BiIn3O6 (R3, #146) by DFT-PBEsol => bulk modulus K 146 GPa
ordered Mo0.5W0.5Co2 (P-6m2, #187) by EAM (force field) => bulk modulus K 195 GPa